[RPBE on rescaled rev-vdW-DF2 geometries] one germanium atom incorporated on the titanium sublattice of C54-type TiSi₂ at 4.7 Å below the silicon-terminated (111) face, c > b > a cell setting (remark: the same calculation in rev-vdW-DF2 missed its lab check on pure metals; the clean surface is partly reconstructed): substitution energy of Ge for Ti relative to bulk Ge and bulk Ti = 4.20 eV
[BEEF-vdW on rescaled rev-vdW-DF2 geometries] Ru in place of one N atom 0.8 Å below the N-terminated ε-TaN(10-11) surface, Ru does not stay on-site when relaxed (remark: the same calculation in rev-vdW-DF2 missed its lab check on pure metals): substitution energy (Ru taken from solid Ru, N returned to gaseous NH3 minus 3/2 H2) = 1.68 eV, seg. energy (ref. like site at depth 4.8 Å, negative favors this site) = -4.88 eV
[r2SCAN+rVV10 on rescaled rev-vdW-DF2 geometries] single Ag-for-Ta substitution 3.3 Å under the terminating Si plane of TaSi₂(101̄2) (remark: the same calculation in rev-vdW-DF2 missed its lab check on pure metals): substitution energy of Ag for Ta relative to bulk Ag and bulk Ta = 3.61 eV, seg. energy (ref. like site at depth 4.2 Å, negative favors this site) = -0.46 eV
[rev-vdW-DF2] one Pt atom filling a single Al vacancy 4.2 Å beneath the Al/Ru-terminated (110) facet of RuAl (remark: this method missed its lab check on pure metals): substitution energy of Pt for Al relative to bulk Pt and bulk Al = 1.71 eV